DFT results

G0W0 from r2SCAN predicts that calcite-type gallium borate (R-3c) (start: r²SCAN) has a lowest direct QP gap from one-shot GW starting from r2SCAN of 7.27 eV and an energy of the minimum direct gap above Eg in r²SCAN-based G₀W₀ of 0.00 eV.

G0W0 from r2SCAN predicts that tetragonal sodium indate (I4_1/amd) (start: r²SCAN) has a lowest direct QP gap from one-shot GW starting from r2SCAN of 4.01 eV and an energy of the minimum direct gap above Eg in r²SCAN-based G₀W₀ of 0.40 eV. Experimentally, NaInO2 (R-3m) has a band gap of 3.9 eV (powder).

G0W0 from r2SCAN gives NaLiMoO4 (P4122) a lowest direct QP gap from one-shot GW starting from r2SCAN of 7.06 eV and an energy of the minimum direct gap above Eg in r²SCAN-based G₀W₀ of 0.00 eV.

G0W0 from r2SCAN predicts that tetragonal Sr2TeF2 (I4/mmm) (start: r²SCAN) has a lowest direct QP gap from one-shot GW starting from r2SCAN of 4.56 eV and an energy of the minimum direct gap above Eg in r²SCAN-based G₀W₀ of 0.35 eV.

G0W0 from r2SCAN gives monoclinic Sr2CN2Cl2 (C2/m) a lowest direct QP gap from one-shot GW starting from r2SCAN of 7.01 eV and an energy of the minimum direct gap above Eg in r²SCAN-based G₀W₀ of 0.44 eV.

G0W0 from r2SCAN gives rhombohedral Al2YLuO6 (R3) a lowest direct QP gap from one-shot GW starting from r2SCAN of 8.12 eV and an energy of the minimum direct gap above Eg in r²SCAN-based G₀W₀ of 0.03 eV.

G0W0 from r2SCAN gives Cd2PdF6 (Cmce) (start: r²SCAN) a lowest direct QP gap from one-shot GW starting from r2SCAN of 4.28 eV and an energy of the minimum direct gap above Eg in r²SCAN-based G₀W₀ of 0.00 eV.

G0W0 from r2SCAN predicts that MgAlBO4 (Pnma) (start: r²SCAN) has a lowest direct QP gap from one-shot GW starting from r2SCAN of 10.04 eV and an energy of the minimum direct gap above Eg in r²SCAN-based G₀W₀ of 0.10 eV.

G0W0 from r2SCAN predicts that rhombohedral Sc2Na3O4F (R-3m) has a lowest direct QP gap from one-shot GW starting from r2SCAN of 7.61 eV and an energy of the minimum direct gap above Eg in r²SCAN-based G₀W₀ of 0.50 eV.

G0W0 from r2SCAN predicts that trigonal Ca2Sr4Se3Cl6 (P31m) (start: r²SCAN) has a lowest direct QP gap from one-shot GW starting from r2SCAN of 5.80 eV and an energy of the minimum direct gap above Eg in r²SCAN-based G₀W₀ of 0.12 eV.

G0W0 from r2SCAN gives TlBiCl6 (C2/m) (start: r²SCAN) a lowest direct QP gap from one-shot GW starting from r2SCAN of 3.45 eV and an energy of the minimum direct gap above Eg in r²SCAN-based G₀W₀ of 0.37 eV.

G0W0 from r2SCAN predicts that tetragonal CdNa2S2 (P-4m2) (start: r²SCAN) has a lowest direct QP gap from one-shot GW starting from r2SCAN of 3.03 eV and an energy of the minimum direct gap above Eg in r²SCAN-based G₀W₀ of 0.00 eV.

G0W0 from r2SCAN predicts that monoclinic BiCa2F (P2_1/c) (start: r²SCAN) has a lowest direct QP gap from one-shot GW starting from r2SCAN of 2.01 eV and an energy of the minimum direct gap above Eg in r²SCAN-based G₀W₀ of 0.00 eV.

G0W0 from r2SCAN predicts that monoclinic Mg4PCl5 (C2/m) (start: r²SCAN) has a lowest direct QP gap from one-shot GW starting from r2SCAN of 3.95 eV and an energy of the minimum direct gap above Eg in r²SCAN-based G₀W₀ of 0.00 eV.

G0W0 from r2SCAN predicts that calcite-type scandium borate (start: r²SCAN) has a lowest direct QP gap from one-shot GW starting from r2SCAN of 7.61 eV and an energy of the minimum direct gap above Eg in r²SCAN-based G₀W₀ of 0.00 eV.

G0W0 from r2SCAN gives rhombohedral SrBNCl2 (R3m) a lowest direct QP gap from one-shot GW starting from r2SCAN of 7.07 eV and an energy of the minimum direct gap above Eg in r²SCAN-based G₀W₀ of 0.98 eV.

G0W0 from r2SCAN gives rhombohedral ScKTe2 (R-3m) (start: r²SCAN) a lowest direct QP gap from one-shot GW starting from r2SCAN of 2.74 eV and an energy of the minimum direct gap above Eg in r²SCAN-based G₀W₀ of 0.62 eV.

G0W0 from r2SCAN predicts that scheelite-type cesium pertechnetate (start: r²SCAN) has a lowest direct QP gap from one-shot GW starting from r2SCAN of 6.86 eV and an energy of the minimum direct gap above Eg in r²SCAN-based G₀W₀ of 0.05 eV.

G0W0 from r2SCAN gives trigonal AlLiCs2Cl6 (P-3m1) (start: r²SCAN) a lowest direct QP gap from one-shot GW starting from r2SCAN of 8.10 eV and an energy of the minimum direct gap above Eg in r²SCAN-based G₀W₀ of 0.00 eV.

G0W0 from r2SCAN predicts that monoclinic AcAsO4 (P2_1/c) (start: r²SCAN) has a lowest direct QP gap from one-shot GW starting from r2SCAN of 7.18 eV and an energy of the minimum direct gap above Eg in r²SCAN-based G₀W₀ of 0.15 eV.

G0W0 from r2SCAN predicts that tetragonal BeCdSiSe4 (I-4) has a lowest direct QP gap from one-shot GW starting from r2SCAN of 3.93 eV and an energy of the minimum direct gap above Eg in r²SCAN-based G₀W₀ of 0.03 eV.

G0W0 from r2SCAN gives KHS (I4/m) (start: r²SCAN) a lowest direct QP gap from one-shot GW starting from r2SCAN of 5.79 eV and an energy of the minimum direct gap above Eg in r²SCAN-based G₀W₀ of 0.00 eV.

G0W0 from r2SCAN predicts that orthorhombic calcium stannate (start: r²SCAN) has a lowest direct QP gap from one-shot GW starting from r2SCAN of 4.87 eV and an energy of the minimum direct gap above Eg in r²SCAN-based G₀W₀ of 0.11 eV.

G0W0 from r2SCAN predicts that Na4BaO3 (C2/m) (start: r²SCAN) has a lowest direct QP gap from one-shot GW starting from r2SCAN of 4.44 eV and an energy of the minimum direct gap above Eg in r²SCAN-based G₀W₀ of 0.05 eV.